crystal & system & method & remark & EB(Hf 4f7/2) (adsorbate-free surface E_vac = 0, calibrated to one experimental line) [eV] \\
\hline
hydroxylated (-111) face of monoclinic-phase HfO2 bearing 2.3 terminal and 2.3 bridging OH groups per square nanometer & surface Hf atom (bonded to 6 O, and to I of the adsorbate; 1.5 Å below the adsorbate-free surface's top heavy atom) beside the adsorbed product of the step O-HfI3* + H2O → O-HfI2(OH)* + HI (earlier: HfI4 binds at O-H and loses I as HI), θ = 0.76 nm⁻² & HSE06 ΔSCF on r2SCAN+rVV10 geometries & its lab check passed, but had no case like this; its calibration, in a metal, may not carry over; the product may have lower forms; less sure for a transition metal in a compound & 21.61 \\